Simulation summary

When Pt2Al3 in P-3m1 (constrained to the Pt2Cu3 lattice) is calculated with LDA, the N(E) within ~0.2 eV of E_F is 0.161 states/eV per atom.
When Heusler ScNi2Sn in Fm-3m is calculated with LDA, the N(E) within ~0.2 eV of E_F is 0.615 states/eV per atom and the Fermi-surface average of v_F is 3.790 10⁵ m/s.
When MgAg2Al in Fm-3m is calculated with LAK, the N(E) within ~0.2 eV of E_F is 0.205 states/eV per atom and the Fermi-surface average of v_F is 13.51 10⁵ m/s.
When LiIrGa2 in Fm-3m is calculated with optB88-vdW, the N(E) within ~0.2 eV of E_F is 0.398 states/eV per atom and the Fermi-surface average of v_F is 8.053 10⁵ m/s.
We ran PBEsol on YSi2 in P6/mmm and found that its N(E) within ~0.2 eV of E_F is 0.618 states/eV per atom, its Fermi-surface average of v_F is 6.561 10⁵ m/s, its direction-averaged ω_p is 6.867 eV, its Drude plasma frequency for light polarized in the basal plane is 7.440 eV, its Drude plasma frequency for light polarized along c is 5.549 eV and its (ρλ)_avg over directions is 7.742 10⁻¹⁶ Ω m².
We ran PBEsol on LaNi2P2 in I4/mmm and found that its N(E) within ~0.2 eV of E_F is 0.364 states/eV per atom, its direction-averaged ω_p is 4.024 eV, its Drude plasma frequency for light polarized in the basal plane is 3.825 eV, its Drude plasma frequency for light polarized along c is 4.394 eV, its (ρλ)_avg over directions is 15.25 10⁻¹⁶ Ω m² and its in-plane ρ_0 × λ (⊥ c) is 16.98 10⁻¹⁶ Ω m².
We ran PBE on AlB2-type zirconium boride ((10-10)-plane biaxial strain: +1%, cell clamped out of plane) and found that its N(E) within ~0.2 eV of E_F is 0.104 states/eV per atom.
When AlRhCu6 in P-6m2 is calculated with r2SCAN, the N(E) within ~0.2 eV of E_F is 0.349 states/eV per atom.
We ran PBE on osmium(IV) oxide in P42/mnm (biaxial ε_∥ = -3%, (110) plane) and found that its N(E) within ~0.2 eV of E_F is 0.566 states/eV per atom, its E_strained − E_unstrained is 49.96 meV/atom and its average in-plane stress (tensile positive) is -25.22 GPa.
When SrPd2Ge2 in I4/mmm is calculated with SCAN, the N(E) within ~0.2 eV of E_F is 0.507 states/eV per atom.
We ran r2SCAN on B2 rhodium aluminide and found that its N(E) within ~0.2 eV of E_F is 0.237 states/eV per atom, its Fermi-surface average of v_F is 5.634 10⁵ m/s, its direction-averaged ω_p is 4.988 eV and its (ρλ)_avg over directions is 17.31 10⁻¹⁶ Ω m².
We ran WC on ZnIn2 in Fm-3m and found that its N(E) within ~0.2 eV of E_F is 0.350 states/eV per atom.